DFT results

At the r2SCAN+SOC level, a (11-20)-oriented surface of trigonal Ti3VC2Sb2 (No. 156) (film thickness 8.0 Å) shows a WF of 4.15 eV.
At the r2SCAN+D3(BJ) level, a (001)-oriented surface of orthorhombic PtPd2Cu (No. 63) (film thickness 3.8 Å) shows a WF of 5.22 eV.